| Crystal | Symmetry | Functional | Result |
|---|---|---|---|
| W2TeSe3 | Pm | r2SCAN+rVV10 | nearest-neighbour bond length d(W–Se) 2.50 Å; nearest-neighbour bond length d(W–Te) 2.81 Å |
| BaYSn3 | Cmcm | r2SCAN | formation energy from the elements -0.7 eV atom⁻¹ |
| LiNd4AgO8 | Cmmm, no. 65 | r2SCAN shifted to the HSE06 gap | n(0) 2.14; high-frequency dielectric constant 4.58; optical constant n at 589 nm 2.23; long-wavelength refractive-index anisotropy 0.260; birefringence value (Δn) at λ = 589 nm 0.340; threshold energy for direct absorption of 1 per micrometer 2.89 eV |
| Sc2Pd6Ga | R-3m, no. 166 | r2SCAN | nearest-neighbour bond length d(Pd–Ga) 2.39 Å; nearest-neighbour bond length d(Sc–Pd) 2.87 Å |
| SrIr2Si2 | Fddd, no. 70 | r2SCAN | worst-axis resistivity scaling figure of merit ρ0 × λ 66.6 ×10⁻¹⁶ Ω m² |
| MgIn2 | Immm, no. 71 | r2SCAN | formation energy from the elements -0.1 eV atom⁻¹ |
| Zr5CAs3 | P6_3/mcm, no. 193 | r2SCAN | Zr 4d orbital occupancy per atom 3.1; band center ε_4d − EF of occupied Zr states -2.84 eV; C 2p orbital occupancy per atom 3.3; band center ε_2p − EF of occupied C states -3.34 eV; As 4s orbital occupancy per atom 1.5; band center ε_4s − EF of occupied As states -12.13 eV |
| LaCu2Zn | Pnma, no. 62 | r2SCAN | mean Bader charge on lanthanum atoms 1.36 e; mean Bader charge on copper atoms -0.51 e; mean Bader charge on zinc atoms -0.33 e |